Simulation summary

compound, symmetry, method, calculated largest gap near EF [eV], calculated HOMO-LUMO gap [eV]
Sc2C3N6, "C2/m, No. 12", GW (G0W0@PBE), 3.202, 3.202